First-principles data

CaI2·6H2O in P321
functional: DFT-HSE06
computed minimum direct band gap: 4.34 eV
computed band gap in the presence of spin-orbit coupling: 4.23 eV
computed minimum direct band gap with spin-orbit coupling: 4.23 eV